Simulation summary

PET-OMAD-S (machine-learned potential) run on CdHgZn2S4 (I-4, #82) (remark: without LO-TO splitting) finished: ω_max(Γ) = 316 cm^-1
GGA-PBEsol run on ZrTa2W3 (P4/mmm, #123) finished: ΔE_f = 0.02 eV/atom